Calculated properties

Crystal  Symmetry  Functional  Volume [Å³ per atom]
hexagonal AuAg₅  P-62m  EAM (force field)  17.0
monoclinic Hf₂Bi₃Sb₃  Cm  DFT (LDA)  25.3
triclinic ordered Ta₀.₅Nb₀.₅As₂  P1  HISS  17.7
hexagonal HfMo₂N₃  P6₃22  DFT-PBEsol  10.4
orthorhombic Li₂AgAsSe₂S₂  Fmm2  DFT-r2SCAN  22.5
triclinic Ag₁₃In₂  P-1  PET-OMAD-S (machine-learned potential)  17.2
monoclinic SnSeO₅  C2/c  WC  14.5
tetragonal Co₄MnAlGa₂  P4/mmm  SevenNet-0 (machine-learned potential)  11.8